Computed values

interstitial O near the interface of amorphous HfO2 on amorphous InGa3Zn2O8, 6.3 Å into the amorphous InGa3Zn2O8 from interface 1, bonded to 1 Ga + 1 O at charge +1, bonded to 1 Ga + 1 In + 2 Zn at charge -2
functional: r2SCAN meta-GGA
remark: one site in one model; shallow levels aren't counted
stable defect charge at EF − EV = 0, with EV that of a-InGa3Zn2O8: 1 e
thermodynamically stable charge state for EF at the a-InGa3Zn2O8 CBM: -2 e